Simulation summary

With r²SCAN+D3(BJ), we obtain for LaSc2H3At6 in Cm a mean distance from the H site to its 3 nearest neighbours of 2.321 Å.